{"compound": "amorphous 1:4:1 indium-gallium-zinc oxide", "system": "O atom (bonded to 2 Ga and 2 Zn; 2.55 Å from the defect) at an O vacancy with one H 2.5 Å away (charge +1; as H on metal; the missing O was bonded to 3 Ga; the metals nearest to the vacant site are Ga at 1.8 Å, Ga at 2.2 Å, Ga at 2.3 Å, Zn at 2.8 Å and Ga at 3.1 Å)", "method": "r2SCAN", "remark": "not checked against measurements; a learned potential made the glass; without the cell's charged background, about 0.2 eV higher per unit of positive charge; with the core hole its sign may differ", "O 1s binding energy shift without final-state effects, relative to the O average in the defect-free film [eV]": 0.18, "initial-state oxygen 1s core-electron binding energy minus that of the same atom without the defect [eV]": -0.87}
{"compound": "amorphous Ga-Zn oxide (Ga:Zn = 2:1)", "system": "O atom (bonded to 2 Ga and 1 Zn; 3.90 Å from the defect) at interstitial H (charge -1; as a hydroxyl; nearest metals Ga at 2.4 Å, Zn at 2.4 Å, Zn at 2.5 Å, Ga at 3.0 Å and Ga at 3.4 Å)", "method": "r2SCAN", "remark": "not checked against measurements; a learned potential made the glass; metals trap two of the electrons; includes a lasting rearrangement of the glass; without the cell's charged background, about 0.2 eV higher per unit of positive charge; with the core hole its sign may differ", "O 1s binding energy shift without final-state effects, relative to the O average in the defect-free film [eV]": -0.16, "initial-state oxygen 1s core-electron binding energy minus that of the same atom without the defect [eV]": 0.20}
{"compound": "amorphous In-Ga-Zn oxide (In:Ga:Zn = 3:1:2)", "system": "O atom (bonded to 3 In and 1 Zn; 3.32 Å from the defect) at interstitial H (charge -1; as H on metal; nearest metals Zn at 1.6 Å, Zn at 1.8 Å, Zn at 3.0 Å, Zn at 3.6 Å and Ga at 3.7 Å)", "method": "r2SCAN", "remark": "not checked against measurements; a learned potential made the glass; usually not the lowest form at this charge; includes a lasting rearrangement of the glass; without the cell's charged background, about 0.2 eV higher per unit of positive charge; with the core hole its sign may differ", "O 1s binding energy shift without final-state effects, relative to the O average in the defect-free film [eV]": -0.22, "initial-state oxygen 1s core-electron binding energy minus that of the same atom without the defect [eV]": 0.15}
{"compound": "a-InGaO (In:Ga = 1:5)", "system": "O atom (bonded to 1 In and 2 Ga; 2.32 Å from the defect) at an O vacancy holding one H (charge +1; as H on metal; the missing O was bonded to 3 Ga; nearest metals Ga at 1.7 Å, Ga at 2.1 Å, Ga at 2.2 Å, Ga at 3.4 Å and Ga at 3.6 Å)", "method": "r2SCAN", "remark": "not checked against measurements; a learned potential made the glass; the structure isn't a minimum in HSE06; without the cell's charged background, about 0.2 eV higher per unit of positive charge; with the core hole its sign may differ", "O 1s binding energy shift without final-state effects, relative to the O average in the defect-free film [eV]": 0.08, "initial-state oxygen 1s core-electron binding energy minus that of the same atom without the defect [eV]": 0.50}
{"compound": "a-InZnO (In:Zn = 5:1)", "system": "O atom (bonded to 4 In; 3.43 Å from the defect) at interstitial H (charge -1; as a hydroxyl; nearest metals Zn at 2.2 Å, In at 2.3 Å, In at 2.6 Å, In at 2.8 Å and In at 3.4 Å)", "method": "r2SCAN", "remark": "not checked against measurements; a learned potential made the glass; it may ionize in a larger cell; metals trap two of the electrons, and in HSE06 such forms are almost never as stable as charge +1; without the cell's charged background, about 0.2 eV higher per unit of positive charge; with the core hole its sign may differ", "O 1s binding energy shift without final-state effects, relative to the O average in the defect-free film [eV]": -0.01, "initial-state oxygen 1s core-electron binding energy minus that of the same atom without the defect [eV]": 0.04}
{"compound": "amorphous In-Ga-Zn oxide (In:Ga:Zn = 1:2:1)", "system": "O atom (bonded to 2 Ga and 1 Zn; 3.56 Å from the defect) at an O vacancy (charge +2; the missing O was bonded to 2 Ga and 1 Zn; nearest metals Ga at 1.9 Å, Zn at 2.3 Å, Ga at 2.6 Å, Zn at 3.2 Å and Zn at 3.2 Å)", "method": "r2SCAN", "remark": "not checked against measurements; a learned potential made the glass; without the cell's charged background, about 0.2 eV higher per unit of positive charge; with the core hole its sign may differ", "O 1s binding energy shift without final-state effects, relative to the O average in the defect-free film [eV]": -0.30, "initial-state oxygen 1s core-electron binding energy minus that of the same atom without the defect [eV]": 0.03}
{"compound": "a-InZnO (In:Zn = 1:1)", "system": "O atom (bonded to 2 In and 2 Zn; 3.07 Å from the defect) at an O vacancy holding two H (charge +2; as one H on metal and a hydroxyl; the missing O was bonded to 3 In and 1 Zn; nearest metals Zn at 1.8 Å, In at 2.2 Å, In at 2.3 Å, In at 2.8 Å and In at 3.0 Å)", "method": "r2SCAN", "remark": "not checked against measurements; a learned potential made the glass; without the cell's charged background, about 0.2 eV higher per unit of positive charge; with the core hole its sign may differ", "O 1s binding energy shift without final-state effects, relative to the O average in the defect-free film [eV]": 0.28, "initial-state oxygen 1s core-electron binding energy minus that of the same atom without the defect [eV]": -0.01}
{"compound": "amorphous Ga-Zn oxide (Ga:Zn = 1:5)", "system": "O atom (bonded to 1 Ga and 3 Zn; 3.07 Å from the defect) at an O vacancy (charge 0; the missing O was bonded to 1 Ga and 3 Zn; nearest metals Zn at 1.5 Å, Zn at 1.6 Å, Zn at 1.6 Å, Ga at 2.6 Å and Zn at 3.2 Å)", "method": "r2SCAN", "remark": "not checked against measurements; a learned potential made the glass; with the core hole its sign may differ", "O 1s binding energy shift without final-state effects, relative to the O average in the defect-free film [eV]": -0.39, "initial-state oxygen 1s core-electron binding energy minus that of the same atom without the defect [eV]": -0.18}
{"compound": "amorphous 3:1:1 indium-gallium-zinc oxide", "system": "O atom (of a hydroxyl; neighbours In at 2.10 Å (which has 6 O), In at 2.11 Å (5 O), In at 2.25 Å (6 O); H at 0.991 Å; 0.99 Å from the defect) at interstitial H (charge +1; as a hydroxyl; nearest metals In at 2.3 Å, In at 2.6 Å, In at 2.7 Å, In at 2.9 Å and In at 3.3 Å)", "method": "r2SCAN", "remark": "not checked against measurements; a learned potential made the glass; includes a lasting rearrangement of the glass; without the cell's charged background, about 0.2 eV higher per unit of positive charge; with the core hole its sign may differ", "O 1s binding energy shift without final-state effects, relative to the O average in the defect-free film [eV]": 0.66, "initial-state oxygen 1s core-electron binding energy minus that of the same atom without the defect [eV]": 1.58}
{"compound": "amorphous 2:3:1 indium-gallium-zinc oxide", "system": "O atom (bonded to 1 In and 2 Ga; 2.59 Å from the defect) at interstitial H (charge -1; as H on metal; nearest metals Ga at 1.7 Å, Zn at 1.8 Å, Ga at 2.7 Å, Ga at 3.1 Å and In at 3.2 Å)", "method": "r2SCAN", "remark": "not checked against measurements; a learned potential made the glass; usually not the lowest form at this charge; without the cell's charged background, about 0.2 eV higher per unit of positive charge; with the core hole its sign may differ", "O 1s binding energy shift without final-state effects, relative to the O average in the defect-free film [eV]": -0.18, "initial-state oxygen 1s core-electron binding energy minus that of the same atom without the defect [eV]": -0.24}
{"compound": "a-InZnO (In:Zn = 2:1)", "system": "O atom (bonded to 4 In; 2.94 Å from the defect) at an O vacancy (charge 0; the missing O was bonded to 4 In; nearest metals In at 2.0 Å, In at 2.0 Å, In at 2.5 Å, In at 2.6 Å and In at 3.3 Å)", "method": "r2SCAN", "remark": "not checked against measurements; a learned potential made the glass; it may ionize in a larger cell; includes a lasting rearrangement of the glass; with the core hole its sign may differ", "O 1s binding energy shift without final-state effects, relative to the O average in the defect-free film [eV]": 0.50, "initial-state oxygen 1s core-electron binding energy minus that of the same atom without the defect [eV]": 0.25}
{"compound": "a-GaZnO (Ga:Zn = 5:1)", "system": "O atom (bonded to 3 Ga; 2.67 Å from the defect) at an O vacancy with two H 2.7 and 4.2 Å away (charge +2; as one H on metal and a hydroxyl; the missing O was bonded to 3 Ga; the metals nearest to the vacant site are Ga at 2.0 Å, Ga at 2.1 Å, Ga at 2.4 Å, Ga at 2.8 Å and Ga at 3.4 Å)", "method": "r2SCAN", "remark": "not checked against measurements; a learned potential made the glass; without the cell's charged background, about 0.2 eV higher per unit of positive charge; with the core hole its sign may differ", "O 1s binding energy shift without final-state effects, relative to the O average in the defect-free film [eV]": 0.56, "initial-state oxygen 1s core-electron binding energy minus that of the same atom without the defect [eV]": -0.18}
{"compound": "a-InZnO (In:Zn = 1:5)", "system": "O atom (bonded to 5 Zn; 3.63 Å from the defect) at interstitial H (charge +1; as a hydroxyl; nearest metals Zn at 2.3 Å, Zn at 2.4 Å, Zn at 2.6 Å, Zn at 2.7 Å and Zn at 2.8 Å)", "method": "r2SCAN", "remark": "not checked against measurements; a learned potential made the glass; includes a lasting rearrangement of the glass; without the cell's charged background, about 0.2 eV higher per unit of positive charge; with the core hole its sign may differ", "O 1s binding energy shift without final-state effects, relative to the O average in the defect-free film [eV]": 0.14, "initial-state oxygen 1s core-electron binding energy minus that of the same atom without the defect [eV]": -0.02}
{"compound": "amorphous In-Ga oxide (In:Ga = 2:1)", "system": "O atom (bonded to 3 In and 1 Ga; 3.23 Å from the defect) at an O vacancy (charge 0; the missing O was bonded to 2 In and 2 Ga; nearest metals Ga at 1.6 Å, In at 2.1 Å, Ga at 2.2 Å, In at 2.4 Å and Ga at 3.4 Å)", "method": "r2SCAN", "remark": "not checked against measurements; a learned potential made the glass; the structure isn't a minimum in HSE06; with the core hole its sign may differ", "O 1s binding energy shift without final-state effects, relative to the O average in the defect-free film [eV]": 0.07, "initial-state oxygen 1s core-electron binding energy minus that of the same atom without the defect [eV]": 0.10}
{"compound": "amorphous In-Ga oxide (In:Ga = 1:2)", "system": "O atom (bonded to 2 In and 1 Ga; 2.82 Å from the defect) at an O vacancy holding one H (charge +1; as H on metal; the missing O was bonded to 1 In and 2 Ga; nearest metals Ga at 1.7 Å, In at 2.0 Å, Ga at 2.6 Å, Ga at 3.3 Å and In at 3.4 Å)", "method": "r2SCAN", "remark": "not checked against measurements; a learned potential made the glass; without the cell's charged background, about 0.2 eV higher per unit of positive charge; with the core hole its sign may differ", "O 1s binding energy shift without final-state effects, relative to the O average in the defect-free film [eV]": -0.29, "initial-state oxygen 1s core-electron binding energy minus that of the same atom without the defect [eV]": 0.00}
{"compound": "amorphous 10:1:1 indium-gallium-zinc oxide", "system": "O atom (bonded to 3 In and 1 Zn; 3.02 Å from the defect) at an O vacancy with one H 3.3 Å away (charge -1; as H on metal; the missing O was bonded to 2 Ga and 1 Zn; the metals nearest to the vacant site are Ga at 1.6 Å, In at 2.0 Å, Ga at 2.2 Å, Zn at 3.3 Å and In at 3.7 Å)", "method": "r2SCAN", "remark": "not checked against measurements; a learned potential made the glass; it may ionize in a larger cell; metals trap two of the electrons, and in HSE06 such forms are almost never as stable as charge +1; includes a lasting rearrangement of the glass; without the cell's charged background, about 0.2 eV higher per unit of positive charge; with the core hole its sign may differ", "O 1s binding energy shift without final-state effects, relative to the O average in the defect-free film [eV]": 0.34, "initial-state oxygen 1s core-electron binding energy minus that of the same atom without the defect [eV]": -0.05}
{"compound": "amorphous 3:2:1 indium-gallium-zinc oxide", "system": "O atom (bonded to 3 In; 3.74 Å from the defect) at interstitial H (charge +1; as a hydroxyl; nearest metals Zn at 2.3 Å, Ga at 2.4 Å, In at 2.6 Å, Ga at 3.0 Å and In at 3.0 Å)", "method": "r2SCAN", "remark": "not checked against measurements; a learned potential made the glass; without the cell's charged background, about 0.2 eV higher per unit of positive charge; with the core hole its sign may differ", "O 1s binding energy shift without final-state effects, relative to the O average in the defect-free film [eV]": -0.66, "initial-state oxygen 1s core-electron binding energy minus that of the same atom without the defect [eV]": -0.05}
{"compound": "non-crystalline Ga₂O₃", "system": "O atom (bonded to 3 Ga; 2.07 Å from the defect) at an O vacancy (charge +2; the missing O was bonded to 4 Ga; nearest metals Ga at 2.1 Å, Ga at 2.2 Å, Ga at 2.3 Å, Ga at 2.5 Å and Ga at 3.4 Å)", "method": "r2SCAN", "remark": "not checked against measurements; a learned potential made the glass; without the cell's charged background, about 0.2 eV higher per unit of positive charge; with the core hole its sign may differ", "O 1s binding energy shift without final-state effects, relative to the O average in the defect-free film [eV]": 0.20, "initial-state oxygen 1s core-electron binding energy minus that of the same atom without the defect [eV]": 0.69}
{"compound": "amorphous 2:1:2 indium-gallium-zinc oxide", "system": "O atom (bonded to 3 In and 1 Ga; 3.45 Å from the defect) at interstitial H (charge +1; as a hydroxyl; nearest metals In at 2.5 Å, In at 2.5 Å, In at 2.7 Å, Zn at 3.0 Å and In at 3.3 Å)", "method": "r2SCAN", "remark": "not checked against measurements; a learned potential made the glass; without the cell's charged background, about 0.2 eV higher per unit of positive charge; with the core hole its sign may differ", "O 1s binding energy shift without final-state effects, relative to the O average in the defect-free film [eV]": 0.12, "initial-state oxygen 1s core-electron binding energy minus that of the same atom without the defect [eV]": 0.33}
{"compound": "amorphous 2:1:1 indium-gallium-zinc oxide", "system": "O atom (bonded to 1 In, 2 Ga and 1 Zn; 3.44 Å from the defect) at an O vacancy with one H 3.1 Å away (charge -1; as H on metal; the missing O was bonded to 1 Ga and 2 Zn; the metals nearest to the vacant site are Zn at 1.6 Å, Ga at 1.6 Å, Zn at 2.2 Å, Zn at 2.6 Å and In at 3.3 Å)", "method": "r2SCAN", "remark": "not checked against measurements; a learned potential made the glass; the structure isn't a minimum in HSE06; it may ionize in a larger cell; metals trap two of the electrons, and in HSE06 such forms are almost never as stable as charge +1; without the cell's charged background, about 0.2 eV higher per unit of positive charge; with the core hole its sign may differ", "O 1s binding energy shift without final-state effects, relative to the O average in the defect-free film [eV]": 0.06, "initial-state oxygen 1s core-electron binding energy minus that of the same atom without the defect [eV]": -0.12}
{"compound": "a-GaZnO (Ga:Zn = 1:1)", "system": "O atom (bonded to 4 Zn; 3.10 Å from the defect) at an O vacancy holding one H (charge -1; as H on metal; the missing O was bonded to 1 Ga and 3 Zn; nearest metals Ga at 1.8 Å, Zn at 2.6 Å, Zn at 2.6 Å, Zn at 2.7 Å and Ga at 2.8 Å)", "method": "r2SCAN", "remark": "not checked against measurements; a learned potential made the glass; metals trap two of the electrons; includes a lasting rearrangement of the glass; without the cell's charged background, about 0.2 eV higher per unit of positive charge; with the core hole its sign may differ", "O 1s binding energy shift without final-state effects, relative to the O average in the defect-free film [eV]": -0.27, "initial-state oxygen 1s core-electron binding energy minus that of the same atom without the defect [eV]": 0.05}
{"compound": "amorphous 1:3:2 indium-gallium-zinc oxide", "system": "O atom (bonded to 1 In and 2 Ga; 3.67 Å from the defect) at an O vacancy (charge 0; the missing O was bonded to 1 In and 2 Ga; nearest metals Ga at 1.6 Å, Ga at 1.8 Å, In at 2.5 Å, Ga at 3.0 Å and Zn at 3.2 Å)", "method": "r2SCAN", "remark": "not checked against measurements; a learned potential made the glass; with the core hole its sign may differ", "O 1s binding energy shift without final-state effects, relative to the O average in the defect-free film [eV]": -0.08, "initial-state oxygen 1s core-electron binding energy minus that of the same atom without the defect [eV]": 0.09}
{"compound": "amorphous In-Zn oxide (In:Zn = 1:3)", "system": "O atom (bonded to 2 In and 2 Zn; 3.17 Å from the defect) at an O vacancy (charge +2; the missing O was bonded to 2 In and 2 Zn; nearest metals In at 2.4 Å, In at 2.5 Å, Zn at 2.5 Å, Zn at 2.9 Å and Zn at 2.9 Å)", "method": "r2SCAN", "remark": "not checked against measurements; a learned potential made the glass; without the cell's charged background, about 0.2 eV higher per unit of positive charge; with the core hole its sign may differ", "O 1s binding energy shift without final-state effects, relative to the O average in the defect-free film [eV]": 0.86, "initial-state oxygen 1s core-electron binding energy minus that of the same atom without the defect [eV]": 0.26}
{"compound": "amorphous 1:3:6 indium-gallium-zinc oxide", "system": "O atom (bonded to 1 Ga and 3 Zn; 2.73 Å from the defect) at an O vacancy holding one H (charge +1; as H on metal; the missing O was bonded to 1 Ga and 2 Zn; nearest metals Zn at 1.8 Å, Ga at 1.8 Å, Ga at 2.8 Å, Zn at 2.9 Å and Zn at 3.4 Å)", "method": "r2SCAN", "remark": "not checked against measurements; a learned potential made the glass; without the cell's charged background, about 0.2 eV higher per unit of positive charge; with the core hole its sign may differ", "O 1s binding energy shift without final-state effects, relative to the O average in the defect-free film [eV]": -0.13, "initial-state oxygen 1s core-electron binding energy minus that of the same atom without the defect [eV]": 0.14}